Computed values

NaSrP (P-62m) by hybrid DFT (HSE06) -> calculated band gap 2.00 eV
CsRbAu2 (Amm2) by hybrid DFT (HSE06) -> calculated band gap 0.31 eV
CsCe(BO3)F2 (P-1) by hybrid DFT (HSE06) -> calculated band gap 3.58 eV
PtCu2P2 (Pc) by r2SCAN+rVV10 -> calculated band gap 0.00 eV
Zn2VO(AsO4)2 (Cc) by r2SCAN+U+rVV10 -> calculated band gap 2.57 eV
Ba5Tc6O18 (P-6m2) by DFT (r2SCAN) -> calculated band gap 0.00 eV
umangite (Cu3Se2) by r2SCAN+rVV10 -> calculated band gap 0.00 eV
TiVSi4 (P4/mmm) by DFT (r2SCAN) -> calculated band gap 0.00 eV
BaCaGeTe4 (I-4) by DD-r2SCANH with spin-orbit coupling -> calculated band gap 1.22 eV
BeZrSiO5 (P21/c) by DD-r2SCANH with spin-orbit coupling -> calculated band gap 6.98 eV
NaGaH4 (P21/c) by r2SCANh -> calculated band gap 2.91 eV
Mo2SiO5 (R32) by hybrid DFT (HSE06) -> calculated band gap 1.86 eV